DFT results

When aqueous [Sb(H2PO4)(OH)5]⁻ (octahedral, singlet, ligand bound by 1 phosphoryl O, protonated at phosphoryl O ×2; ligand, in any protonation state: phosphate) is calculated with ωB97M-V/SMD//B3LYP-D4 with no outer waters, the IAO-derived charge on the antimony atom is 2.40 e, the sum of IAO partial charges over the atoms of the H$_2$PO$_4$ ligand is -0.86 e, the average intrinsic atomic orbital (IAO) charge per OH ligand is -0.51 e and the intrinsic atomic orbital (IAO) charge of the most positive hydrogen is 0.406 e.